Simulation summary

Crystal & Symmetry & System & Method & Result \\
\hline
W2MoN3 & R3 & - & PET-MAD-S 1.6 (machine-learned potential) & formation energy -0.19 eV/atom \\
Na₂Si₂O₅ & P4/mmm & +1% equibiaxial strain in (100) & DFT-LDA & E_strain -1.734 meV atom⁻¹; half-trace of the in-plane stress tensor (compression negative) -2.805 GPa \\